Computed values

Crystal, Space group, Case, Method, Remark, Interaction energy of the pair (negative for attraction) [eV]
Nb12Al13Co, Cm, close pair, MACE-MPA-0 (machine-learned potential), -, 0.383
Ti6RuSi11, P1, middle pair, PET-MAD-S 1.6 (machine-learned potential), -, -0.409
Ru7SSi8, P1, middle pair, r²SCAN+D3(BJ)-ATM, doubtful: a label or description may not fit the structure that was computed, -0.978
Rb2Sr4Bi2O9F, P1, close pair, r²SCAN+D4, "doubtful: the cells may differ in a second way, such as a distortion that only some of them made, so their differences needn't come from the stated change", -2.060
Zn4In4PO9, Cm, close pair, PBEsol+D3(BJ), doubtful: it includes the strain energy of another functional's geometry, -0.937
Cd4AlZn7S12, P3m1, far pair, MACE-MPA-0+D3(BJ) (machine-learned potential), -, 0.104
Cs3Ca3SeI8, P1, close pair, HSE06, doubtful: the reference from which the result counts may be unsound, -1.425
Sr4Pt2Cu6PbAs7, Cm, middle pair, HSE06, doubtful: it includes the strain energy of another functional's geometry, -0.028